amorphous SiO$_{2}$ with 4.1 OH per 100 Å² of surface, bis(cyclopentadienyl)dimethylhafnium adsorbed on a full inhibitor layer of bis(dimethylamino)dimethylsilane (bound by SiMe2(NMe2)2 + H* → SiC4H12N* + C2H7N; 2.1 per nm²), slab cell with a surface area of 1.45 nm²; r²SCAN+rVV10 (remark: one patch of a glass that a learned potential made; the slab has a lower form); shortest distance from the molecule's H to the surface's O 2.39 Å; height of the precursor's Hf above the undisturbed layer's top heavy atom 1.4 Å; net Bader charge of the adsorbed molecule 0.00 e